Simulation summary

formula & symmetry & case & method & result \\
\hline
cubic Ca$_6$Si$_2$NF & Fm-3m, #225 & - & hybrid DFT (HSE06) & median energy of optical transitions 3.119 eV \\
monoclinic Bi$_2$TaNbO$_8$ & P2, #3 & - & r2SCANh & median energy of optical transitions 7.404 eV \\
monoclinic Hf$_2$Te$_3$SCl$_4$ & Cm, #8 & - & HSE06+D3(BJ) & median energy of optical transitions 4.670 eV \\
monoclinic Ge$_2$Mg$_2$SeS$_2$Te & Cm, #8 & - & B3LYP & median energy of optical transitions 4.316 eV \\
cubic Sc$_4$C$_3$ & I-43d, #220 & - & DFT (r2SCAN) & median energy of optical transitions 3.068 eV \\
tetragonal InTaO$_4$ & I4$_1$md, #109 & neutral oxygen vacancy (VO) (next to 2 In and 1 Ta), supercell size: 24 atoms & DFT (r2SCAN) & median energy of optical transitions 6.591 eV \\
monoclinic Ga$_2$S$_3$ & Cc, #9 & - & DFT (r2SCAN) & median energy of optical transitions 6.497 eV \\
AgLiCdSiSe3S & P1 & - & DFT (r2SCAN) & median energy of optical transitions 5.840 eV; mixing enthalpy with respect to I-4 AgLiCdSiS$_4$ and I-4 AgLiCdSiSe$_4$ 2.115 meV atom⁻¹ \\